| crystal | space group | theory | remark | result |
|---|---|---|---|---|
| orthorhombic La3Pd4 | Cmcm, #63 | r2SCAN | - | wavelength (dip in reflectance) 430 nm; reflectance (dip in reflectance) 40 % |
| tetragonal Au2In2Mg5Rh | P4/mbm, #127 | r2SCAN | - | states at Fermi level with spin-orbit coupling 0.36 per eV per atom |
| monoclinic AgCaMg11 | C2/m, #12 | r2SCAN | - | elastic constant (C11) 78.4 GPa; elastic constant (C12) 20.1 GPa; elastic constant (C13) 20.1 GPa; elastic constant (C22) 70.3 GPa; elastic constant (C23) 31.0 GPa; elastic constant (C33) 68.2 GPa |
| orthorhombic S3SnSr | Pnma, #62 | HSE06 | - | theoretical band gap 1.61 eV |
| orthorhombic Hf3NPd | Cmcm, #63 | r2SCAN | - | plasma frequency 3.31 eV; rms Fermi velocity 3.98 ×10⁵ m/s; resistivity times mean free path 18.6 ×10⁻¹⁶ Ω m²; lowest plasma frequency 2.83 eV; highest plasma frequency 3.76 eV; resistivity times mean free path along best axis 15.4 ×10⁻¹⁶ Ω m² |
| trigonal AuNiSn2 | P-3m1, #164 | r2SCAN | - | electrons per atom (filled shells, Sn 5p) 2.7; band centre from the Fermi level (filled shells, Sn 5p) -3.51 eV |
| trigonal FIrS | P3m1, #156 | r2SCAN+rVV10 | - | mean electron mass 1.80 electron masses |
| monoclinic CoGe3Y2 | Cm, #8 | r2SCAN | - | absorption of a small sphere in water (400 to 700 nm) 14 μm²/μm³; absorption of a small sphere in water (700 to 1350 nm) 4.8 μm²/μm³ |
| LaMg8Pd4 | I4/mmm | r2SCAN | - | reflectance (450 nm) 54 %; reflectance (550 nm) 70 %; reflectance (633 nm) 74 %; reflectance (650 nm) 75 % |
| TbCoSn2 | P-1 | r2SCAN | 4f moments left out | log moment slope with log volume 2.26; hydrostatic bulk modulus 78.8 GPa |
| tetragonal Al2PtYZn | I4mm, #107 | r2SCAN | - | energy of formation -0.84 eV per atom |
| orthorhombic Co4La3 | Immm, #71 | r2SCAN | - | shear modulus 17.0 GPa; Young's modulus 46.6 GPa; Poisson ratio 0.37; density 7.06 g/cm³; hydrostatic bulk modulus 56.9 GPa; universal anisotropy index 1.2 |